Calculated properties

- Zn4SeS3 (P-43m), Cl on S's site, an ordered alloy: DD-RSH-CAM (remark: this method missed its lab check) transition level (-1/+1) above E<sub>v</sub> 3.42 eV, transition level (-1/+1) below E<sub>c</sub> 0.29 eV
- Mg<sub>3</sub>CdTe<sub>4</sub> (P-43m, cubic), Y<sub>Cd</sub>, an ordered alloy: HSE06 + a hydrogenic model with r2SCAN's band mass (remark: spin-orbit coupling matters here, and is left out; the host's gap may be too narrow; this method missed its lab check) donor level (0/+1) above E<sub>v</sub> 2.71 eV, donor level (0/+1) below E<sub>c</sub> 0.04 eV
- an adatom of Ni on free-standing monolayer SnS (puckered): dielectric-dependent range-separated hybrid r2SCAN (remark: the same atoms are lower as another defect; an unsure charge correction; a charge is only barely stable; such values missed their lab check) double acceptor level (-2/-1) above E<sub>v</sub> 2.48 eV, double acceptor level (-2/-1) below E<sub>c</sub> 0.60 eV, ε(-1/-2) vs. vacuum -3.19 eV
- HfZrO<sub>4</sub> (Pc, monoclinic), Rh<sub>Hf</sub>, net spin 0 μB at charge -3 and 1 μB at charge -4, in a metastable form at charge -3: HSE (remark: it has rearranged away from the named sites; one charge is never the lowest (negative U)) transition level (-4/-3) above E<sub>v</sub> 4.75 eV, transition level (-4/-3) below E<sub>c</sub> 0.87 eV
- diamond cubic Si, Au<sub>Si</sub>–Se<sub>Si</sub> pair, net spin 2 μB at charge +1 and 1 μB at charge 0: HISS (remark: the spin is unsure; this method missed its lab check) donor level (0/+1) above E<sub>v</sub> 0.68 eV, donor level (0/+1) below E<sub>c</sub> 0.74 eV
- MgZn7Se8 (F-43m), Br on Se's site, an ordered alloy, on the 16e site with 3 Zn + 1 Mg neighbours at a mean 2.47 Å: HSE06 + a hydrogenic model with r2SCAN's band mass (remark: the host's gap may be too narrow; this method missed its lab check) donor level (0/+1) above E<sub>v</sub> 2.47 eV, donor level (0/+1) below E<sub>c</sub> 0.02 eV
- Zn_S point defect in suspended monolayer 2H-MoS<sub>2</sub>: r2SCAN+rVV10 (remark: such values missed their lab check) donor level (0/+1) above E<sub>v</sub> 0.21 eV, donor level (0/+1) below E<sub>c</sub> 1.56 eV, ε(+1/0) vs. vacuum -5.95 eV, acceptor level (-1/0) above E<sub>v</sub> 1.50 eV, acceptor level (-1/0) below E<sub>c</sub> 0.27 eV, ε(0/-1) vs. vacuum -4.66 eV
- GaAlSb<sub>2</sub> (P-4m2, tetragonal), Cl<sub>i</sub>, an ordered alloy: DD-RSH-CAM (remark: a lower state may be missing; spin-orbit coupling matters here, and is left out; this method missed its lab check) transition level (-1/+1) above E<sub>v</sub> 0.41 eV, transition level (-1/+1) below E<sub>c</sub> 0.75 eV
- β-Ga2O3 (C2/m), Al on Ga's site next to a vacancy of O, on the Ga site with 6 O neighbours at a mean 2.00 Å and the O site with 3 Ga neighbours at a mean 1.87 Å, net spin 1 μB at charge +1 and 0 μB at charge 0, in a metastable form at charge +1: HISS (remark: one charge is never the lowest (negative U); the pair isn't bound at some charges; this method missed its lab check) donor level (0/+1) above E<sub>v</sub> 2.71 eV, donor level (0/+1) below E<sub>c</sub> 2.68 eV
- zincblende BN, B<sub>i</sub>, net spin 0 μB at charge +3 and 1 μB at charge +2: r²SCAN (remark: one charge is never the lowest (negative U); this method missed its lab check) triple donor level (+2/+3) above E<sub>v</sub> 2.33 eV, triple donor level (+2/+3) below E<sub>c</sub> 2.67 eV
- GaAl<sub>3</sub>P<sub>4</sub> (P-43m, cubic), Ir<sub>Ga</sub>, an ordered alloy: DD-RSH-CAM (remark: spin-orbit coupling matters here, and is left out; less sure for a partly filled d or f shell) double donor level (+1/+2) above E<sub>v</sub> 0.38 eV, double donor level (+1/+2) below E<sub>c</sub> 2.08 eV, donor level (0/+1) above E<sub>v</sub> 1.02 eV, donor level (0/+1) below E<sub>c</sub> 1.44 eV, acceptor level (-1/0) above E<sub>v</sub> 1.45 eV, acceptor level (-1/0) below E<sub>c</sub> 1.02 eV
- zincblende GaP, Os<sub>Ga</sub>, net spin 2 μB at charge -1 and 3 μB at charge -2: r²SCAN (remark: the spin is unsure; this method missed its lab check) double acceptor level (-2/-1) above E<sub>v</sub> 1.69 eV, double acceptor level (-2/-1) below E<sub>c</sub> 0.16 eV
- YAG (Y<sub>3</sub>Al<sub>5</sub>O<sub>12</sub>), Ca<sub>Al</sub>, on the 16a site with 6 O neighbours at a mean 1.92 Å: HSE (remark: the host's gap may be too narrow; not checked against measurements) transition level (-1/+1) above E<sub>v</sub> 0.89 eV, transition level (-1/+1) below E<sub>c</sub> 5.40 eV
- rutile TiO<sub>2</sub> (P4<sub>2</sub>/mnm, tetragonal), Mo<sub>i</sub>: G0W0@r2SCAN + r2SCAN relaxation energies (remark: a lower state may be missing; less sure for a partly filled d or f shell; an unsure finite-size correction; the host's gap is unsure; the guest may have taken a host atom's site; not converged with the cell's size; not checked against measurements) transition level (+4/+6) above E<sub>v</sub> 2.24 eV
- hexagonal La2O3 (P-3m1), Li on La's site: HSE (remark: r2SCAN misplaces the host's 4f levels; the host's gap may be too narrow) transition level (-2/0) above E<sub>v</sub> 1.48 eV, transition level (-2/0) below E<sub>c</sub> 3.75 eV
- Ru_Se point defect in suspended monolayer 2H-MoSe<sub>2</sub>: r2SCAN+rVV10+SOC (remark: such values missed their lab check) donor level (0/+1) above E<sub>v</sub> 0.15 eV, donor level (0/+1) below E<sub>c</sub> 1.32 eV, ε(+1/0) vs. vacuum -5.33 eV, acceptor level (-1/0) above E<sub>v</sub> 1.32 eV, acceptor level (-1/0) below E<sub>c</sub> 0.15 eV, ε(0/-1) vs. vacuum -4.16 eV
- rutile GeO<sub>2</sub> (P4<sub>2</sub>/mnm, tetragonal), Ru<sub>Ge</sub>: HSE (remark: less sure for a partly filled d or f shell; the host's gap may be too narrow) donor level (0/+1) above E<sub>v</sub> 0.91 eV, donor level (0/+1) below E<sub>c</sub> 2.87 eV, acceptor level (-1/0) above E<sub>v</sub> 2.90 eV, acceptor level (-1/0) below E<sub>c</sub> 0.87 eV
- PbZrO<sub>3</sub> (Pbam, orthorhombic), Co<sub>Zr</sub>: r2SCAN with HSE06 band edges (remark: less sure for a partly filled d or f shell; a charge may not be stable; the host's gap is unsure; this method missed its lab check) donor level (0/+1) above E<sub>v</sub> 0.62 eV, donor level (0/+1) below E<sub>c</sub> 3.24 eV, acceptor level (-1/0) above E<sub>v</sub> 0.78 eV, acceptor level (-1/0) below E<sub>c</sub> 3.08 eV
- diamond-cubic Ge (Fd-3m, cubic), In<sub>Ge</sub>–V<sub>Ge</sub> pair, net spin 1 μB at charge -2 and 0 μB at charge -3: HISS (remark: it has rearranged away from the named sites; this method missed its lab check) triple acceptor level (-3/-2) above E<sub>v</sub> 0.71 eV, triple acceptor level (-3/-2) below E<sub>c</sub> 0.35 eV
- Ir atom dissolved interstitially in amorphous La<sub>2</sub>Si<sub>2</sub>O<sub>7</sub>, mean over cells' lowest sites: HSE06 on r2SCAN geometries (remark: not checked against measurements; a learned potential made the glass) triple donor level (+2/+3) above E<sub>v</sub> 2.05 eV, double donor level (+1/+2) above E<sub>v</sub> 2.61 eV, donor level (0/+1) above E<sub>v</sub> 3.50 eV, acceptor level (-1/0) above E<sub>v</sub> 3.84 eV
- alpha-Al2O3 (R-3c), Ta on Al's site, net spin 3 μB at charge -1 and 2 μB at charge -2: HISS (remark: this method missed its lab check) double acceptor level (-2/-1) above E<sub>v</sub> 8.65 eV, double acceptor level (-2/-1) below E<sub>c</sub> 0.80 eV
- rhombohedral LaAlO3 (R-3c), vanadium (V, which isn't a vacancy) on Al's site, net spin 0 μB at charge +2 and 1 μB at charge +1: HISS (remark: this method missed its lab check) double donor level (+1/+2) above E<sub>v</sub> 1.57 eV, double donor level (+1/+2) below E<sub>c</sub> 4.59 eV
- Os on Pt's site in free-standing monolayer 1T-PtS2: r2SCAN+rVV10 (remark: such values missed their lab check) donor level (0/+1) above E<sub>v</sub> 0.29 eV, donor level (0/+1) below E<sub>c</sub> 1.77 eV, ε(+1/0) vs. vacuum -6.39 eV, acceptor level (-1/0) above E<sub>v</sub> 1.45 eV, acceptor level (-1/0) below E<sub>c</sub> 0.61 eV, ε(0/-1) vs. vacuum -5.23 eV
- stibnite (Sb<sub>2</sub>S<sub>3</sub>), Sn<sub>Sb</sub>, on the 4c site with 5 S neighbours at a mean 2.70 Å: r2SCAN+rVV10 with HSE06 band edges (remark: this method missed its lab check) transition level (-1/+1) above E<sub>v</sub> 0.66 eV, transition level (-1/+1) below E<sub>c</sub> 1.17 eV
- α-quartz SiO2 (P3221), S on O's site next to Sn on Si's site, net spin 0 μB at charge 0 and 1 μB at charge -1: r²SCAN (remark: this method missed its lab check) acceptor level (-1/0) above E<sub>v</sub> 5.14 eV, acceptor level (-1/0) below E<sub>c</sub> 1.47 eV
- orthorhombic Sb<sub>2</sub>Se<sub>3</sub>, Pt<sub>Sb</sub>, on the 4c site with 6 Se neighbours at a mean 2.95 Å: r2SCAN+rVV10 with HSE06 band edges (remark: spin-orbit coupling matters here, and is left out; less sure for a partly filled d or f shell) transition level (-1/+1) above E<sub>v</sub> 0.41 eV, transition level (-1/+1) below E<sub>c</sub> 1.00 eV
- Ga<sub>7</sub>AlAs<sub>8</sub> (F-43m, cubic), Cu<sub>Ga</sub>, an ordered alloy, on the 4a site with 4 As neighbours at a mean 2.46 Å: DD-RSH-CAM (remark: spin-orbit coupling matters here, and is left out; may be too deep; less sure for a partly filled d or f shell; this method missed its lab check) double acceptor level (-2/-1) above E<sub>v</sub> 0.96 eV, double acceptor level (-2/-1) below E<sub>c</sub> 0.75 eV
- cubic Y<sub>2</sub>O<sub>3</sub> (Ia-3, cubic), Si<sub>Y</sub>, on the Y site with 6 O neighbours at a mean 2.28 Å, net spin 0 μB at charge -1 and 1 μB at charge -2, in a metastable form at charge -1: HISS (remark: it has rearranged away from the named sites; this method missed its lab check) double acceptor level (-2/-1) above E<sub>v</sub> 5.45 eV, double acceptor level (-2/-1) below E<sub>c</sub> 0.97 eV
- rutile SnO2 (P42/mnm), Rh on Sn's site, in its lowest form at each charge: DD-r2SCAN (remark: not checked against measurements) donor level (0/+1) above E<sub>v</sub> 1.39 eV, pressure coefficient of ε(+1/0) − E<sub>V</sub> 7 meV/GPa, pressure derivative of the (+1/0) level depth below the conduction-band minimum 47 meV/GPa
- Cr_W point defect in suspended monolayer 2H-WTe<sub>2</sub>: HSE (remark: such values missed their lab check) donor level (0/+1) above E<sub>v</sub> -0.12 eV, donor level (0/+1) below E<sub>c</sub> 1.64 eV, ε(+1/0) vs. vacuum -5.11 eV, acceptor level (-1/0) above E<sub>v</sub> 1.11 eV, acceptor level (-1/0) below E<sub>c</sub> 0.42 eV, ε(0/-1) vs. vacuum -3.89 eV
- Co atom added to borophosphosilicate glass (3 B : 2 P : 14 Si), mean over cells' lowest sites: r²SCAN (remark: not checked against measurements; the glass is a bond-switching model) double donor level (+1/+2) above E<sub>v</sub> 1.82 eV, donor level (0/+1) above E<sub>v</sub> 3.42 eV, acceptor level (-1/0) above E<sub>v</sub> 3.79 eV
- zincblende SiGe, B<sub>Si</sub>–V<sub>Si</sub> pair, an ordered alloy, net spin 1 μB at charge -2 and 0 μB at charge -3: HSE (remark: the spin is unsure; the same atoms are lower as another defect; the pair isn't bound at some charges) triple acceptor level (-3/-2) above E<sub>v</sub> 1.04 eV, triple acceptor level (-3/-2) below E<sub>c</sub> 0.06 eV